## (11-20)-oriented CsAcTe<sub>2</sub> surface [R-3m], 9.7 Å thick film
PET-OMat-S (machine-learned potential) results
surface energy σ: 0.35 J m⁻²

## KSnF3 [R-3], (10-11) surface, 5.3 Å film
DFT-LDA results
remark: doubtful: it includes the strain energy of another functional's geometry
surface energy σ: 0.50 J m⁻²

## Rh2Ni3 [Immm], (001) surface, 12.8 Å film
WC results
remark: doubtful: it includes the strain energy of another functional's geometry
surface energy σ: 2.72 J m⁻²

## (010)-oriented LiSeAsS surface [Cm], 5.3 Å thick film
GGA-PBEsol results
surface energy σ: 0.20 J m⁻²

## (100)-oriented ordered Cd<sub>0.2</sub>Hg<sub>0.8</sub>Se<sub>0.6</sub>Te<sub>0.4</sub> surface [Imm2], 8.9 Å thick film
BLYP results
remark: doubtful: it includes the strain energy of another functional's geometry
surface energy σ: 0.04 J m⁻²

## Ca2C2At [C2/c], (010) surface, 8.5 Å film
r2SCAN meta-GGA results
surface energy σ: 0.66 J m⁻²

## (11-20)-oriented NaRhS<sub>2</sub> surface [P-3m1], 3.6 Å thick film
rSCAN results
remark: doubtful: it includes the strain energy of another functional's geometry
surface energy σ: 0.84 J m⁻²

## (110)-oriented HfRhPdSn surface [F-43m], 4.6 Å thick film
r²SCAN+SOC results
remark: doubtful: it includes the strain energy of another functional's geometry
surface energy σ: 1.33 J m⁻²

## (100)-oriented Ti<sub>6</sub>RhCu surface [I4/mmm], 8.5 Å thick film
DFT-LDA results
remark: doubtful: it includes the strain energy of another functional's geometry
surface energy σ: 2.27 J m⁻²

## (11-20)-oriented CuSiAsS surface [R3m], 5.6 Å thick film
HISS results
remark: doubtful: it includes the strain energy of another functional's geometry
surface energy σ: 0.79 J m⁻²

## Ba5As2 [C2/c], (001) surface, 4.3 Å film
r2SCAN meta-GGA results
surface energy σ: 0.37 J m⁻²

## CsPbAs [R3m], (010) surface, 10.9 Å film
r2SCAN meta-GGA results
surface energy σ: 0.32 J m⁻²